Task: estimate the LAK ΔSCF on r2SCAN geometries result for a W atom (bonded to 1 O at 2.17 Å and 10 W at 2.71 to 3.22 Å; bonded to the added O; 2.2 Å into the electrode from the electrode's outer plane) at interstitial O (2.5 Å into the electrode from the electrode's outer plane) in a stack of monoclinic HfO2(010) between W(110) electrodes (remark: atoms' shifts narrowly missed their lab check; one small model of the interface).
Answer: W 4f7/2 CEBE (zero at EF, scale calibrated to one measured line) 31.48 eV and EB(W 4f) − mean EB(W 4f, defect-free electrode interior) 0.40 eV

Task: estimate the r2SCAN ΔSCF on r2SCAN+rVV10 geometries result for a surface W atom (bonded to 10 W, and to P of the adsorbate; level with the adsorbate-free surface's top heavy atom) beside reacted BuPO3H2 (split into C4H10O2P (on W) and OH (on W)) on clean (110) surface of tungsten (areal coverage of 0.67 per square nanometer) (remark: its lab check passed, but had no case like this; other products may be lower).
Answer: BE(W 4f7/2) relative to the Fermi edge with single-line experimental calibration 30.88 eV, binding energy offset of the tungsten 4f7/2 photoemission peak from the substrate's own peak -0.51 eV, W 4f7/2 initial-state shift vs. the substrate line -0.44 eV and final-state contribution to the W 4f7/2 core-level shift relative to the substrate peak -0.07 eV

Q: What does r2SCAN ΔSCF on r2SCAN+rVV10 geometries give for a W atom (in F5W; bonded to 5 F, and to O of the surface) of the adsorbed product of the step O-H* + WF6 → O-WF5* + HF on amorphous Al2O3 with 7.2 OH per nm² (coverage 0.90 per nm²) (remark: its lab check passed, but had no case like this; one small patch, and a learned potential made the glass; the surface is metastable, as it has a lower form; its calibration, in a metal, may not carry over; the product may have lower forms; less sure, as electrons probably drifted into a level that the hole pulls down; functionals disagree widely; less sure for a transition metal in a compound)?
A: The W 4f7/2 binding energy (referenced to the vacuum level of the adsorbate-free surface, calibrated to one measured line) is 42.73 eV.

Task: estimate the RPBE ΔSCF on r2SCAN+rVV10 geometries result for a W atom (bonded to 5 Cl, and to N and 2 Ta of the surface) of intact adsorbed WCl5 on bare cubic TaN(100), distorted (coverage 0.65 per nm²) (remark: its lab check passed, but had no case like this; the thin slab distorts; the surface is metastable, as it has a lower form; the slab is probably too thin, so it may be 0.4 eV off; its calibration, in a metal, may not carry over; less sure for a transition metal in a compound).
Answer: BE(W 4f7/2) relative to the Fermi edge with single-line experimental calibration 31.97 eV

Task: estimate the PBEsol ΔSCF on r2SCAN+rVV10 geometries result for a W atom (bonded to 6 C) of intact adsorbed W(CO)6 on monoclinic HfO₂ (1̄11) surface after fluorination (18.3 × 10¹⁴ F atoms/cm²) (areal coverage of 0.76 per square nanometer) (remark: its lab check passed, but had no case like this; the surface is metastable, as it has a lower form; its calibration, in a metal, may not carry over; a bond of the surface opens; less sure for a transition metal in a compound).
Answer: W 4f7/2 binding energy (referenced to the vacuum level of the adsorbate-free surface, calibrated to one measured line) 37.90 eV

Q: What does PBEsol ΔSCF on r2SCAN+rVV10 geometries give for a W atom (bonded to O and 4 Cl, and to 4 Mo of the surface) of intact adsorbed WOCl4 on clean (110) surface of molybdenum (areal coverage of 0.89 per square nanometer) (remark: its lab check passed, but had no case like this; partly dissociated, with a bond stretched by over 18%; its calibration, in a metal, may not carry over; at best metastable, as a reacted form is lower; less sure for a transition metal in a compound)?
A: The BE(W 4f7/2) relative to the Fermi edge with single-line experimental calibration is 31.79 eV.